Mo<sub>6</sub>Nb<sub>3</sub>W in P2<sub>1</sub>/m, (0 1 0) slab, 6.7 Å film by DFT (PBEsol) -> E<sub>vac</sub> − E<sub>F</sub> 4.71 eV
O<sub>5</sub>S<sub>2</sub>Sm<sub>2</sub>Ti<sub>2</sub> in I4/mmm, (1 0 1) slab, 3.7 Å film by r2SCAN meta-GGA -> magnetization M 0.91 μB per atom
CoPt, (001) surface slab, about 7 Å thick by HSE06 hybrid DFT -> magnetization M 1.18 μB per atom
BiTaTi<sub>2</sub>, (110) surface slab, about 12 Å thick, with Sb for the outermost Bi by r2SCAN meta-GGA -> average DOS within approximately ±0.2 eV of the Fermi level 0.785 states/eV per atom
AlAuTi, (11-20) surface slab, about 11 Å thick, with Ga for the outermost Al by r2SCAN meta-GGA -> calculated bandgap 0.00 eV
GePtRh in F-43m, (1 1 0) slab, 10.1 Å film by r2SCAN meta-GGA -> E<sub>surf</sub> 1.68 J/m²
CoNiCu in P4mm by DFT (PBEsol) -> average DOS within approximately ±0.4 eV of the Fermi level 1.167 states/eV per atom, spin polarisation near the Fermi level -60.33 %, maximum spin magnetic moment on a single atom 1.685 μB
β-selenium dioxide in Pmc2<sub>1</sub>, substitutional Ti impurity at the Se site (site 2 of 2), 1 in 8 by rVV10 -> substitutional energy -6.03 eV
Se<sub>6</sub>TeTi<sub>2</sub>, substitutional vanadium impurity at the Te site in a sheet, 1 in 5 by r2SCAN+D3(BJ) (remark: doubtful: it includes the strain energy of another functional's geometry) -> substitutional energy -2.24 eV
KScSe<sub>2</sub> in R-3m, (11-20) slab, 3.9 Å film by HISS -> calculated min. direct gap 3.749 eV
Mo<sub>4</sub>TaW<sub>3</sub> in P2/m by HSE06 hybrid DFT -> average volume per atom 15.8 A^3/atom
Al<sub>4</sub>CdP<sub>4</sub>Se in R3m, substitutional As impurity at the Se site, 1 in 4 by r2SCAN+rVV10 (remark: doubtful: the moment doesn't fit the electron count, so bands are partly filled on this k-mesh) -> net μ<sub>spin</sub> per cell 0.778 μB, maximum spin magnetic moment on a single atom 0.251 μB